Computed values

compound & symmetry & theory & strongest infrared line [cm-1] & strongest infrared line's intensity [km/mol] & total infrared intensity [km/mol] & highest polar longitudinal frequency [cm-1] \\
\hline
EuO$_{4}$S & Pnma, #62 & r2SCAN and HSE06 & 1054 & 895 & 3437 & 1258 \\
Sr2AlNbO6 & Fm-3m & r²SCAN & 306 & 6346 & 11637 & 782 \\